First-principles data

r2SCAN predicts that the (211) surface of TmNiB4 [Pbam] has a r2SCAN molecular adsorption energy of H₂S of -0.74 eV.
r2SCAN gives the (221) surface plane of CaCoPt₂Si₂ [Cmmm, orthorhombic] a r2SCAN molecular adsorption energy of H₂S of -0.80 eV.